Simulation summary

## Cs₂AgCoF₆ [Fm3̄m, No. 225]
r2SCAN results
calculated electronic band gap: 0.75 eV

## RuCuAl2 [Fm-3m]
r2SCAN results
average volume per atom: 13.1 Å³ per atom

## Na₂RaAs₂ [I4/mmm, No. 139]
HSE06 results
calculated smallest direct gap: 0.49 eV
ρ_calc: 4.99 g/cc
formation energy ΔEcp relative to the most competing phases: 6 meV/atom

## AlSn₂PO₆ [P3̄1c, No. 163], start: r²SCAN
GW (G0W0 from r2SCAN) results
calculated electronic band gap: 2.73 eV

## Rh₂Pd [P3̄m1, No. 164]
PBEsol results
formation energy per atom: 0.01 eV/atom

## PbGeTeS [R3m, No. 160]
PBE results
formation energy per atom: -0.28 eV/atom

## Rb₂OsO₃ [P6₃/m, No. 176]
r2SCAN results
average volume per atom: 24.2 Å³ per atom

## CaFe₂AsN [Cmcm, No. 63]
r2SCAN results
calculated electronic band gap: 0.00 eV

## KPt₂P [P6₃/mmc, No. 194]
r2SCAN results
magnetization M: 0.00 μB/atom

## CuB₄AsS₃ [Pm, No. 6]
r2SCAN results
average volume per atom: 14.8 Å³ per atom

## WCo₃B₂ [R3̄m, No. 166]
r2SCAN results
average volume per atom: 9.3 Å³ per atom

## AlCr₃O₆ [R3, No. 146]
PBE results
average volume per atom: 9.5 Å³ per atom